Computed values

r²SCAN gives NaBiO2 (C2/c) a strongest infrared line of 242 cm-1, a strongest infrared line's intensity of 962 km/mol, a total infrared intensity of 2796 km/mol and a highest polar longitudinal frequency of 589 cm-1.

r²SCAN predicts that CaBi2O5 (Pbca) has a strongest infrared line of 385 cm-1, a strongest infrared line's intensity of 796 km/mol, a total infrared intensity of 6262 km/mol and a highest polar longitudinal frequency of 637 cm-1.

r²SCAN predicts that half-Heusler TiRhSb (F-43m, #216) has a strongest infrared line of 230 cm-1, a strongest infrared line's intensity of 1391 km/mol, a total infrared intensity of 1481 km/mol and a highest polar longitudinal frequency of 279 cm-1.

r²SCAN predicts that K2Zr(NH2)6 (R-3c, #167) has a strongest infrared line of 436 cm-1, a strongest infrared line's intensity of 858 km/mol, a total infrared intensity of 6654 km/mol and a highest polar longitudinal frequency of 3519 cm-1.

PBEsol+U predicts that spinel CoCr2O4 has a strongest infrared line of 481 cm-1, a strongest infrared line's intensity of 3499 km/mol, a total infrared intensity of 4819 km/mol and a highest polar longitudinal frequency of 672 cm-1.

r²SCAN predicts that AgAlP2S6 (Fdd2, #43) has a strongest infrared line of 568 cm-1, a strongest infrared line's intensity of 396 km/mol, a total infrared intensity of 3537 km/mol and a highest polar longitudinal frequency of 614 cm-1.

r2SCAN+rVV10 and r2SCAN gives MgHgCd2Se4 (I-42m, #121) a strongest infrared line of 278 cm-1, a strongest infrared line's intensity of 464 km/mol, a total infrared intensity of 1560 km/mol and a highest polar longitudinal frequency of 302 cm-1.

r²SCAN predicts that CdSnF6 (R-3, #148) has a strongest infrared line of 551 cm-1, a strongest infrared line's intensity of 674 km/mol, a total infrared intensity of 1715 km/mol and a highest polar longitudinal frequency of 628 cm-1.

r²SCAN gives CaLu2S4 (Pnma) a strongest infrared line of 201 cm-1, a strongest infrared line's intensity of 876 km/mol, a total infrared intensity of 3306 km/mol and a highest polar longitudinal frequency of 342 cm-1.

r²SCAN predicts that Ru2ZrSi (Fm-3m, #225) has a strongest infrared line of 217 cm-1, a strongest infrared line's intensity of 4879 km/mol, a total infrared intensity of 4886 km/mol and a highest polar longitudinal frequency of 313 cm-1.

r²SCAN predicts that MgCdS2 (P3m1, #156) has a strongest infrared line of 325 cm-1, a strongest infrared line's intensity of 497 km/mol, a total infrared intensity of 1320 km/mol and a highest polar longitudinal frequency of 389 cm-1.

r2SCAN+rVV10 and r2SCAN gives RhSbSe4 (C2/m, #12) a strongest infrared line of 160 cm-1, a strongest infrared line's intensity of 213 km/mol, a total infrared intensity of 768 km/mol and a highest polar longitudinal frequency of 262 cm-1.

r²SCAN predicts that Li6UO6 (R-3m, #166) has a strongest infrared line of 482 cm-1, a strongest infrared line's intensity of 3093 km/mol, a total infrared intensity of 7620 km/mol and a highest polar longitudinal frequency of 737 cm-1.

r²SCAN predicts that Hf3SiO8 (I-42m, #121) has a strongest infrared line of 605 cm-1, a strongest infrared line's intensity of 4004 km/mol, a total infrared intensity of 11991 km/mol and a highest polar longitudinal frequency of 929 cm-1.

r²SCAN gives CuScS2 (P2/m, #10) a strongest infrared line of 217 cm-1, a strongest infrared line's intensity of 512 km/mol, a total infrared intensity of 2165 km/mol and a highest polar longitudinal frequency of 380 cm-1.

r2SCAN+rVV10 and r2SCAN predicts that Bi2SeS2 (Immm, #71) has a strongest infrared line of 68 cm-1, a strongest infrared line's intensity of 2894 km/mol, a total infrared intensity of 6119 km/mol and a highest polar longitudinal frequency of 263 cm-1.

r2SCAN+rVV10 and r2SCAN predicts that Mg2HgZn2Se5 (I-4m2, #119) has a strongest infrared line of 283 cm-1, a strongest infrared line's intensity of 532 km/mol, a total infrared intensity of 2327 km/mol and a highest polar longitudinal frequency of 349 cm-1.

r²SCAN predicts that Mg2HfO4 (C2/m) has a strongest infrared line of 338 cm-1, a strongest infrared line's intensity of 1251 km/mol, a total infrared intensity of 5221 km/mol and a highest polar longitudinal frequency of 744 cm-1.

r²SCAN gives hexagonal chlorapatite Ca5(PO4)3Cl a strongest infrared line of 1026 cm-1, a strongest infrared line's intensity of 4336 km/mol, a total infrared intensity of 13086 km/mol and a highest polar longitudinal frequency of 1129 cm-1.

r²SCAN predicts that BaTiN2 (P4/nmm, #129) has a strongest infrared line of 363 cm-1, a strongest infrared line's intensity of 5247 km/mol, a total infrared intensity of 7385 km/mol and a highest polar longitudinal frequency of 820 cm-1.

r²SCAN gives ZnSnTeO6 (P321) a strongest infrared line of 472 cm-1, a strongest infrared line's intensity of 919 km/mol, a total infrared intensity of 6002 km/mol and a highest polar longitudinal frequency of 778 cm-1.

r2SCAN+U and HSE06 gives AgFeP2O7 (P21/c, #14) a strongest infrared line of 1087 cm-1, a strongest infrared line's intensity of 2061 km/mol, a total infrared intensity of 10027 km/mol and a highest polar longitudinal frequency of 1245 cm-1.

r2SCAN+U and HSE06 predicts that MnCrO4 (Cmcm) has a strongest infrared line of 804 cm-1, a strongest infrared line's intensity of 1411 km/mol, a total infrared intensity of 3955 km/mol and a highest polar longitudinal frequency of 980 cm-1.

r²SCAN gives NdP3O9·3H2O (P-6, #174) a strongest infrared line of 1024 cm-1, a strongest infrared line's intensity of 3380 km/mol, a total infrared intensity of 15108 km/mol and a highest polar longitudinal frequency of 3755 cm-1.

r2SCAN+U+rVV10 and PBEsol+U gives W6PCl17 (C2, #5) a strongest infrared line of 332 cm-1, a strongest infrared line's intensity of 582 km/mol, a total infrared intensity of 2750 km/mol and a highest polar longitudinal frequency of 401 cm-1.

r2SCAN+rVV10 and r2SCAN predicts that MgCdTe2 (Pmn21, #31) has a strongest infrared line of 244 cm-1, a strongest infrared line's intensity of 167 km/mol, a total infrared intensity of 753 km/mol and a highest polar longitudinal frequency of 275 cm-1.

r²SCAN predicts that BaMg2FeH8 (P-3m1, #164) has a strongest infrared line of 707 cm-1, a strongest infrared line's intensity of 3764 km/mol, a total infrared intensity of 11326 km/mol and a highest polar longitudinal frequency of 1837 cm-1.

r²SCAN gives HfFeIrAl (F-43m, #216) a strongest infrared line of 297 cm-1, a strongest infrared line's intensity of 1191 km/mol, a total infrared intensity of 2363 km/mol and a highest polar longitudinal frequency of 321 cm-1.

r2SCAN and HSE06 predicts that CuSeO4 (Pnma) has a strongest infrared line of 709 cm-1, a strongest infrared line's intensity of 665 km/mol, a total infrared intensity of 3069 km/mol and a highest polar longitudinal frequency of 962 cm-1.

r2SCAN+U and HSE06 gives Ni3(BO3)2 (Pnnm, #58) a strongest infrared line of 1261 cm-1, a strongest infrared line's intensity of 2654 km/mol, a total infrared intensity of 7674 km/mol and a highest polar longitudinal frequency of 1405 cm-1.

r2SCAN+rVV10 and HSE06 predicts that RuC4O4F6 (P-1, #2) has a strongest infrared line of 1638 cm-1, a strongest infrared line's intensity of 804 km/mol, a total infrared intensity of 4788 km/mol and a highest polar longitudinal frequency of 1668 cm-1.

r2SCAN+rVV10 and r2SCAN predicts that Zn5Te4Se (P3m1) has a strongest infrared line of 188 cm-1, a strongest infrared line's intensity of 510 km/mol, a total infrared intensity of 1395 km/mol and a highest polar longitudinal frequency of 232 cm-1.